Computed values

Formula, Symmetry, Case, Functional, Remark, Result
CrB-type MnB, -, -, vdW-DF-cx, -, "near-Fermi-level density of states (DOS, window half-width ≈ 0.2 eV) 0.597 states/eV per atom; mean Fermi velocity ⟨vF⟩ 2.710 10⁵ m/s; spin polarisation near the Fermi level 14.65 %; largest local magnetic moment (spin contribution) 1.745 μB"
ScZr3C, Pm-3m, -, r2SCAN, -, "near-Fermi-level density of states (DOS, window half-width ≈ 0.2 eV) 0.971 states/eV per atom; G_VRH 62.68 GPa; E_Hill 160.2 GPa; stiffness matrix element C11 207.3 GPa; stiffness matrix element C12 77.06 GPa; stiffness matrix element C44 61.09 GPa"
SnGe5, P3m1, at 1.5 GPa, r2SCAN, -, "near-Fermi-level density of states (DOS, window half-width ≈ 0.2 eV) 0.028 states/eV per atom"
Ti3Te2, I4/mmm, using the Hf3Te2 cell parameters, r²SCAN+rVV10, -, "near-Fermi-level density of states (DOS, window half-width ≈ 0.2 eV) 0.894 states/eV per atom"
ScTiIr, P-62m, -, LDA, -, "near-Fermi-level density of states (DOS, window half-width ≈ 0.2 eV) 1.183 states/eV per atom"
ScInBiO2, I4mm, under biaxial strain of +1.2% in the (001) plane, PBEsol, -, "near-Fermi-level density of states (DOS, window half-width ≈ 0.2 eV) 0.228 states/eV per atom; total energy per atom referenced to zero strain 2.962 meV per atom; average in-plane stress (σxx + σyy)/2 (tensile > 0) 2.172 GPa"
Ti2CN, Pnnm, -, WC, -, "near-Fermi-level density of states (DOS, window half-width ≈ 0.2 eV) 0.451 states/eV per atom"
SrSe4, Cmmm, -, TM, -, "near-Fermi-level density of states (DOS, window half-width ≈ 0.2 eV) 0.521 states/eV per atom"
Al4PNSb2, Amm2, -, HSE06, -, "near-Fermi-level density of states (DOS, window half-width ≈ 0.2 eV) 0.151 states/eV per atom"
Sc2NiAl, Pmm2, -, r2SCAN, -, "near-Fermi-level density of states (DOS, window half-width ≈ 0.2 eV) 0.454 states/eV per atom; mean Fermi velocity ⟨vF⟩ 3.899 10⁵ m/s"
ScGeSe3, Cmc21, +1% biaxial strain in the (010) plane, r²SCAN+rVV10, -, "near-Fermi-level density of states (DOS, window half-width ≈ 0.2 eV) 0.239 states/eV per atom; total energy per atom referenced to zero strain 1.706 meV per atom; average in-plane stress (σxx + σyy)/2 (tensile > 0) 1.156 GPa"
Hf4SiC2P, P-6m2, -, LDA, -, "near-Fermi-level density of states (DOS, window half-width ≈ 0.2 eV) 0.329 states/eV per atom"
Zn3Ag, Cmmm, -, rev-vdW-DF2, -, "near-Fermi-level density of states (DOS, window half-width ≈ 0.2 eV) 0.259 states/eV per atom; mean Fermi velocity ⟨vF⟩ 10.79 10⁵ m/s"
W8Pd, I4/mmm, -, r2SCAN, -, "near-Fermi-level density of states (DOS, window half-width ≈ 0.2 eV) 0.778 states/eV per atom; G_VRH 102.2 GPa; E_Hill 275.0 GPa; stiffness matrix element C11 405.7 GPa; stiffness matrix element C12 248.3 GPa; stiffness matrix element C13 221.5 GPa"
NbW5Ta2, I4/mmm, using the NbW5Mo2 cell parameters, rMS-RPBEl, -, "near-Fermi-level density of states (DOS, window half-width ≈ 0.2 eV) 0.446 states/eV per atom"
Co2Al2Ge, P-3m1, -, HISS, -, "near-Fermi-level density of states (DOS, window half-width ≈ 0.2 eV) 0.394 states/eV per atom; G_VRH 109.4 GPa; E_Hill 273.6 GPa; stiffness matrix element C11 330.2 GPa; stiffness matrix element C12 134.8 GPa; stiffness matrix element C13 95.20 GPa"
VNiSi, C2/m, -, PBEsol, -, "near-Fermi-level density of states (DOS, window half-width ≈ 0.2 eV) 0.716 states/eV per atom; G_VRH 64.16 GPa; E_Hill 174.2 GPa; unscreened plasma energy averaged over polarisation directions 2.931 eV; ρ × λ (directional average) 15.30 10⁻¹⁶ Ω m²; Poisson's ratio νH in the Hill approximation 0.358"
LaTaNbIr2, I-4m2, -, LDA, -, "near-Fermi-level density of states (DOS, window half-width ≈ 0.2 eV) 0.654 states/eV per atom"
Ba2Ag, I4/mmm, -, rev-vdW-DF2, -, "near-Fermi-level density of states (DOS, window half-width ≈ 0.2 eV) 1.006 states/eV per atom; mean Fermi velocity ⟨vF⟩ 3.868 10⁵ m/s; G_VRH 9.85 GPa; E_Hill 24.62 GPa; stiffness matrix element C11 33.49 GPa; stiffness matrix element C12 9.63 GPa"
FeMn3B2, Fmm2, under biaxial strain of +2% in the (001) plane, rMS-RPBEl, -, "near-Fermi-level density of states (DOS, window half-width ≈ 0.2 eV) 1.112 states/eV per atom; total energy per atom referenced to zero strain 8.596 meV per atom; average in-plane stress (σxx + σyy)/2 (tensile > 0) 6.624 GPa"
PbZn4SeTe4, I4/mmm, -, HLE17, -, "near-Fermi-level density of states (DOS, window half-width ≈ 0.2 eV) 0.368 states/eV per atom"
InFeVBr6, P312, -, optB86b-vdW, not the ground state, "near-Fermi-level density of states (DOS, window half-width ≈ 0.2 eV) 1.437 states/eV per atom; spin polarisation near the Fermi level -14.64 %; largest local magnetic moment (spin contribution) 3.503 μB"
WRu2Ni, I4/mmm, -, HISS, -, "near-Fermi-level density of states (DOS, window half-width ≈ 0.2 eV) 0.721 states/eV per atom; mean Fermi velocity ⟨vF⟩ 5.318 10⁵ m/s"
V4NbB4, I4/m, using the V4NbC4 cell parameters, LDA, -, "near-Fermi-level density of states (DOS, window half-width ≈ 0.2 eV) 0.496 states/eV per atom"